Simulation summary

LaIrPdGe2 (lanthanum iridium palladium germanide) in P4/nmm, #129 | DFT-r2SCAN | interband imaginary permittivity ε″ at 0.5 eV 56 | interband imaginary permittivity ε″ at 0.75 eV 55 | interband imaginary permittivity ε″ at 1 eV 45 | interband imaginary permittivity ε″ at 1.25 eV 30 | interband imaginary permittivity ε″ at 1.5 eV 18 | interband imaginary permittivity ε″ at 2 eV 9.5
Mg8ZnGa2 intermetallic in Immm, #71 | DFT-r2SCAN | interband imaginary permittivity ε″ at 0.5 eV 67 | interband imaginary permittivity ε″ at 0.75 eV 46 | interband imaginary permittivity ε″ at 1 eV 44 | interband imaginary permittivity ε″ at 1.25 eV 42 | interband imaginary permittivity ε″ at 1.5 eV 59 | interband imaginary permittivity ε″ at 2 eV 37
Ni5In3Sn2 intermetallic in Cmcm, #63 | DFT-r2SCAN | interband imaginary permittivity ε″ at 0.5 eV 46 | interband imaginary permittivity ε″ at 0.75 eV 37 | interband imaginary permittivity ε″ at 1 eV 27 | interband imaginary permittivity ε″ at 1.25 eV 19 | interband imaginary permittivity ε″ at 1.5 eV 15 | interband imaginary permittivity ε″ at 2 eV 15
Pt2RhSi (platinum rhodium silicide) in Fmmm, #69 | DFT-r2SCAN | interband imaginary permittivity ε″ at 3 eV 17 | interband imaginary permittivity ε″ at 5 eV 8.3